DFT results

Within r2SCAN, cubic TiVBe4 intermetallic in F-43m is found to have a density of 3.57 g/cm³, an energy above competing phases of -13 meV/atom, a cohesive energy of 4.36 eV/atom and a states at Fermi level of 0.34 per eV per atom. Ti2ReIr in P4/mmm was studied in r2SCAN, where its calculated band gap equals 0.0 eV. Within r2SCAN, NdHfAl2 in P21/m is found to have a volume of 22 Å³/atom. Within HSE06, monoclinic calcium vanadium oxide (Ca4VO5) in C2/m is found to have a calculated least direct gap of 3.25 eV.